Calculated properties

Within r²SCAN, AlSc2CSn (P4/mmm) is found to have a volume per atom of 17.1 Å3/atom.
Nb2WMoSe8 (Pmm2) was studied in rev-vdW-DF2, where its volume per atom equals 21.2 Å3/atom.